lanthanum oxyorthosilicate (100) with a sodium fluoride (100) overlayer, fit 2 / r2SCAN+rVV10 with HSE06 band edges / VBM of the film relative to the substrate: -2.35 eV / CBM of the film relative to the substrate: 0.241 eV
La2TiO5(001) with a germanium(110) overlayer / r2SCAN+rVV10 with HSE06 band edges / VBM of the film relative to the substrate: 3.45 eV / CBM of the film relative to the substrate: -0.973 eV
Fm-3m TiN(100) on Fm-3m Rb2Te(111), fit 2 / r2SCAN+rVV10 (remark: this method failed a lab check: work of separation) / ideal work of separation: 0.292 J/m^2
film of lithium telluride (111) on cadmium telluride (111)B, fit 2 / r2SCAN+rVV10 / ideal work of separation: 0.708 J/m^2 / shortest nearest-neighbor distance across the interface: 2.70 Å / dipole-induced potential shift at the interface: -1.26 eV